First-principles data

formula & space group & case & theory & remark & result \\
\hline
Ba0.733Sr0.267S3 & P-421m & random alloy & r2SCAN+rVV10 & - & average Ba–S nearest-neighbor distance 3.35 Å; average Sr–S nearest-neighbor distance 3.30 Å \\
YTi0.25Cr0.75O3 & Pnma & random alloy & r2SCAN+U & - & average Ti–O nearest-neighbor distance 2.03 Å; average Cr–O nearest-neighbor distance 1.99 Å \\
LaSc0.5Rh0.5O3 & Pnma & chemically disordered alloy & r²SCAN & - & average Sc–O nearest-neighbor distance 2.08 Å; average Rh–O nearest-neighbor distance 2.06 Å \\
LaLu0.25Sc0.75O3 & Pnma & chemically disordered alloy & r²SCAN & - & average Lu–O nearest-neighbor distance 2.19 Å; average Sc–O nearest-neighbor distance 2.12 Å \\
Ge0.5Ir0.5O2 & P42/mnm & random alloy & r²SCAN & Its Ir was calculated without spin, though such an ion may have a moment. In our three tests the state with spin was the lower, so these values may be a wrong state's & average Ge–O nearest-neighbor distance 1.91 Å; average Ir–O nearest-neighbor distance 1.97 Å \\
Ca(V0.875Al0.125)2O4 & P2_1/c & chemically disordered alloy & r2SCAN+U & - & average V–O nearest-neighbor distance 2.04 Å; average Al–O nearest-neighbor distance 1.95 Å \\
La2Sn0.2Zr1.8O7 & Fd-3m & chemically disordered alloy & r²SCAN & - & average Sn–O nearest-neighbor distance 2.08 Å; average Zr–O nearest-neighbor distance 2.11 Å \\
Cr0.75Mo0.25 & Im-3m & chemically disordered alloy & r²SCAN & - & mean separation between nearest-neighbor chromium atoms 2.60 Å; average Cr–Mo nearest-neighbor distance 2.61 Å; mean separation between nearest-neighbor molybdenum atoms 2.63 Å \\
La0.25Bi0.75VO4 & I4_1/amd & chemically disordered alloy & r²SCAN & - & average La–O nearest-neighbor distance 2.50 Å; average Bi–O nearest-neighbor distance 2.45 Å \\
ZnTi0.25Ge0.75O3 & R-3 & random alloy & r²SCAN & - & average Ti–O nearest-neighbor distance 1.97 Å; average Ge–O nearest-neighbor distance 1.91 Å \\
V0.25Al0.75B2 & P6/mmm & chemically disordered alloy & r²SCAN & - & average V–B nearest-neighbor distance 2.36 Å; average Al–B nearest-neighbor distance 2.35 Å \\
TiHf (Hf fraction 0.75) & P6_3/mmc & chemically disordered alloy & r²SCAN & - & mean separation between nearest-neighbor titanium atoms 3.05 Å; average Ti–Hf nearest-neighbor distance 3.09 Å; mean separation between nearest-neighbor hafnium atoms 3.12 Å \\
GaPAs (As fraction 0.375) & P6_3mc & chemically disordered alloy & r²SCAN & - & average Ga–P nearest-neighbor distance 2.37 Å; average Ga–As nearest-neighbor distance 2.44 Å \\
AgAlSSe & I-42d & chemically disordered alloy & r²SCAN & - & average Ag–S nearest-neighbor distance 2.57 Å; average Ag–Se nearest-neighbor distance 2.67 Å; average Al–S nearest-neighbor distance 2.27 Å; average Al–Se nearest-neighbor distance 2.39 Å \\
CoAlGa (Ga fraction 0.5) & Pm-3m & chemically disordered alloy & r²SCAN & - & average Co–Al nearest-neighbor distance 2.46 Å; average Co–Ga nearest-neighbor distance 2.46 Å \\
Cu0.625Ag0.375AlS2 & I-42d & chemically disordered alloy & r²SCAN & - & average Cu–S nearest-neighbor distance 2.33 Å; average Ag–S nearest-neighbor distance 2.52 Å \\